r2SCAN+rVV10 run on VAuSe3 (Pm) (remark: the magnetic order is undecided) finished: magnetic moment per atom = 0.20 μ_B/atom
r²SCAN run on NiCoGe (P63/mmc) finished: magnetic moment per atom = 0.00 μ_B/atom
r2SCAN+U run on CrMnGdSrO6 (P21) (remark: the magnetic order is undecided) finished: magnetic moment per atom = 0.70 μ_B/atom
r²SCAN run on CoSr2Se4 (P4/nmm) finished: magnetic moment per atom = 0.00 μ_B/atom
r²SCAN run on Sn5ZnSr (C2/m) finished: magnetic moment per atom = 0.00 μ_B/atom
r2SCAN+rVV10 run on Mo2InN3 (P-6m2) finished: magnetic moment per atom = 0.00 μ_B/atom
PBEsol run on Ni2LiB2 (P4/mbm) finished: magnetic moment per atom = 0.00 μ_B/atom
r2SCAN+rVV10 run on MoBiO4 (P21/c) finished: magnetic moment per atom = 0.01 μ_B/atom